DFT results

optB88-vdW//rev-vdW-DF2 predicts that breakdown of CH3CH already adsorbed on rhodium (211) into CH3* and CH* (remark: not checked against measurements) has a reaction energy with each species adsorbed separately of -0.22 eV.
r2SCAN with HSE06 band edges gives C on Al's site in zinc-blende AlAs [F-43m] (in the growth that favours it most, with chemical potentials relative to the elements of 0 eV for C and -1.25 eV for Al) (remark: not checked against measurements) an E_f(q = +1, EF = E_VBM) of 3.20 eV, an E_f(q = 0, EF = E_VBM) of 4.45 eV, an E_f(q = -1, EF = E_VBM) of 6.16 eV, an E_f(q = -2, EF = E_VBM) of 8.76 eV and a ΔHf (EF = E_VBM + Eg/2) of 4.25 eV.
r2SCAN predicts that ordered Sb-for-As substitution (1 per 8 As sites) in GaAs (gallium arsenide) [F-43m, cubic] (neutral Ga8As7Sb supercell, space group F-43m, (111)[11-2] shear, all other stress components relaxed) has an interatomic distance of the most elongated Ga-Sb neighbor pair at 0% applied shear strain of 2.571 angstrom, an interatomic distance of the most elongated Ga-Sb neighbor pair at 1.4% applied shear strain of 2.575 angstrom, an interatomic distance of the most elongated Ga-Sb neighbor pair at 3.5% applied shear strain of 2.578 angstrom, an interatomic distance of the most elongated Ga-Sb neighbor pair at 7% applied shear strain of 2.586 angstrom, an interatomic distance of the most elongated Ga-Sb neighbor pair at 10.5% applied shear strain of 2.593 angstrom and an interatomic distance of the most elongated Ga-Sb neighbor pair at 14% applied shear strain of 2.601 angstrom.
RPBE on rescaled r2SCAN geometries gives a free-standing (100) slab, 1.35 nm thick, of Ir [Fm-3m, cubic] (7-layer slab) a DOS at EF of 1.09 states/(eV atom).